Calculated properties

Within DFT-HSE06, FeLi2O4 [Fd-3m] is found to have a calculated E_gap of 2.34 eV.
Within DFT-r2SCAN, CsGe3Pt4 [Cmcm] is found to have an E_f of -0.30 eV/atom.